DD-RSH-CAM gives the v_O defect in Sc₂ZnO₄ spinel (remark: further charges may be stable) a transition level above valence band (+2/+1) of 4.04 eV, a transition level below conduction band (+2/+1) of 2.37 eV, a transition level above valence band (+1/0) of 4.32 eV and a transition level below conduction band (+1/0) of 2.09 eV.
r²SCAN+rVV10 with HSE06 band edges gives the F_O defect in C₈H₇KO₂S (space group P2₁/c) (site 4e at 0.1 0.06 0.66) (remark: further charges may be stable) a transition level above valence band (+1/0) of 1.44 eV and a transition level below conduction band (+1/0) of 2.87 eV.
r2SCAN meta-GGA predicts that intermetallic LaPdIn₂ (021) (space group Cmcm) (La termination above In) has a tensile surface stress averaged over directions of 1.3 N/m.
r²SCAN+rVV10 gives intermetallic Li₄Ba₃Bi₄ (121) (space group Immm) (Li termination above Bi) an outer atoms move out from slab middle (Li) of -0.16 Å.